H interstitial in a stack of amorphous Ta2O5 between two TiN(001) electrodes, 1.1 Å from the terminating plane of the electrode at interface 1, density per area 8.6×10¹³ cm⁻² by hybrid DFT (HSE06) (remark: one site in one model; the oxide holds a little charge at the Fermi level; only its sign was checked against measurements) → change in electron barrier height, ΔΦB,n (positive = higher EWF) -0.04 eV
F_O in amorphous In-Ga-Zn-O (In:Ga:Zn = 1:2:1) by DFT (r2SCAN) (remark: a learned potential made the glass; not checked against measurements; the sites that gave a value needn't be typical) → site-to-site standard deviation of the oxygen vacancy filling energy (from ½F2, charge 0 → +1, EF at the conduction band minimum) 0.39 eV, site-to-site standard deviation of the oxygen vacancy filling energy (from ½F2, charge +2 → +1, EF at the conduction band minimum) 0.42 eV